- tetragonal WTi3C4 (I4/mmm): r²SCAN mean atomic volume 10.1 Å3/atom
- orthorhombic Sr3GeO (Imma): HSE calculated VBM–CBM gap 0.60 eV